Calculated properties

lanthanum rhodium oxide (LaRh<sub>3</sub>O<sub>6</sub>) [C2/m] by DFT-r2SCAN -> average volume per atom 13 Å^3/atom
Cs2HgSnTe4 [I-42m], temperature: 300 by Boltzmann equation in r2SCAN+rVV10 -> r²SCAN+rVV10 κ<sub>l</sub>,avg at room temperature 0.63 W/m-K, lowest principal lattice thermal conductivity at room temperature from the phonon Boltzmann equation with r2SCAN force constants 0.50 W/m-K, ratio of maximum to minimum directional lattice thermal conductivity at room temperature from the Boltzmann transport equation with the r2SCAN functional 1.80, mean relative phonon linewidth at room temperature (BTE, r2SCAN) 4.06 %, fraction of the phonon thermal conductivity carried by interband tunneling at room temperature (r2SCAN BTE) 10.58 %